Simulation summary

According to HSE06 on r2SCAN geometries, an In atom (bonded to 4 O and 1 H; to 6 O without the defect; 1.85 Å from the defect) at interstitial H (charge -1; as H on metal; nearest metals Zn at 1.8 Å, In at 1.8 Å, In at 2.6 Å, In at 3.2 Å and Ga at 3.3 Å) in glassy InGaZnO₄ (remark: such values missed their lab check, which had only other elements; a learned potential made the glass; usually not the lowest form at this charge; includes a lasting rearrangement of the glass) has a ¹¹⁵In C_Q of 156 MHz. At the r²SCAN level, an In atom (bonded to 6 O; 2.61 Å from the defect) at interstitial H (charge -1; as a hydroxyl; nearest metals In at 2.6 Å, In at 2.7 Å, In at 3.0 Å, Zn at 3.0 Å and In at 3.2 Å) in a-InGaZnO (In:Ga:Zn = 4:2:3) (remark: such values missed their lab check, which had only other elements; a learned potential made the glass; metals trap two of the electrons, and in HSE06 such forms are almost never as stable as charge +1) shows a ¹¹⁵In C_Q of 162 MHz and a quadrupole asymmetry parameter η of 0.58. According to r²SCAN, an In atom (bonded to 5 O; to 6 O without the defect; 2.66 Å from the defect) at an O vacancy (charge +2; the missing O was bonded to 1 In and 3 Zn; nearest metals Zn at 2.0 Å, Zn at 2.0 Å, Zn at 2.3 Å, In at 2.7 Å and In at 3.3 Å) in amorphous In-Zn oxide (In:Zn = 2:1) (remark: such values missed their lab check, which had only other elements; a learned potential made the glass) has a ¹¹⁵In C_Q of -236 MHz and a quadrupole asymmetry parameter η of 0.55. According to LAK on r2SCAN geometries, an In atom (bonded to 6 O at 2.12 to 2.27 Å) in a-InGaZnO (In:Ga:Zn = 1:1:2) (defect-free, quenched sample 5) (remark: such values missed their lab check, which had only other elements; a learned potential made the glass; the sign means little, as η is near 1) has a ¹¹⁵In C_Q of -198 MHz. At the LAK on r2SCAN geometries level, an In atom (bonded to 6 O; 3.36 Å from the defect) at interstitial H (charge +1; as a hydroxyl; nearest metals Ga at 2.4 Å, In at 2.5 Å, Zn at 2.8 Å, Ga at 2.9 Å and In at 3.4 Å) in a-InGaZnO (In:Ga:Zn = 2:2:1) (remark: such values missed their lab check, which had only other elements; a learned potential made the glass) shows a ¹¹⁵In C_Q of 254 MHz. According to r²SCAN, an In atom (bonded to 6 O; to 5 O without the defect; 3.03 Å from the defect) at interstitial H (charge -1; as a hydroxyl; nearest metals Ga at 2.4 Å, In at 2.7 Å, In at 2.7 Å, In at 2.8 Å and In at 2.8 Å) in a-InGaZnO (In:Ga:Zn = 2:1:1) (remark: such values missed their lab check, which had only other elements; a learned potential made the glass; metals trap two of the electrons, and in HSE06 such forms are almost never as stable as charge +1) has a ¹¹⁵In C_Q of -319 MHz and a quadrupole asymmetry parameter η of 0.63. At the r2SCAN with semicore states level, an In atom (bonded to 5 O at 2.06 to 2.41 Å) in amorphous oxide of In and Ga in the atomic ratio 1:5 (defect-free, quenched sample 1) (remark: such values missed their lab check, which had only other elements; a learned potential made the glass; the sign means little, as η is near 1) shows a ¹¹⁵In C_Q of -139 MHz. According to r2SCAN with semicore states, an In atom (bonded to 6 O at 2.11 to 2.29 Å) in amorphous In-Ga-Zn oxide (In:Ga:Zn = 5:1:6) (defect-free, quenched sample 2) (remark: such values missed their lab check, which had only other elements; a learned potential made the glass) has a ¹¹⁵In C_Q of -112 MHz.